[r²SCAN] reduced-density amorphous InGaZnO4 (ρ = 5.53 g cm⁻³), In atom (bonded to 4 O and 1 H; to 5 O without the defect; 1.97 Å from the defect) at an O vacancy holding one H (charge +1; as H on metal; the missing O was bonded to 4 In; nearest metals In at 2.2 Å, In at 2.3 Å, In at 2.5 Å, In at 2.5 Å and Ga at 3.5 Å) (remark: such values missed their lab check, which had only other elements; a learned potential made the glass): quadrupole coupling C_Q of ¹¹⁵In = 216 MHz, field-gradient asymmetry η = 0.33
[HSE06 on r2SCAN geometries] amorphous In-Ga-Zn oxide (In:Ga:Zn = 2:2:1), In atom (bonded to 5 O; 3.94 Å from the defect) at interstitial H (charge -1; as a hydroxyl; nearest metals Zn at 2.5 Å, In at 2.7 Å, Zn at 2.7 Å, In at 3.0 Å and Ga at 3.1 Å) (remark: such values missed their lab check, which had only other elements; a learned potential made the glass; metals trap two of the electrons, and in HSE06 such forms are almost never as stable as charge +1; the sign means little, as η is near 1): quadrupole coupling C_Q of ¹¹⁵In = 222 MHz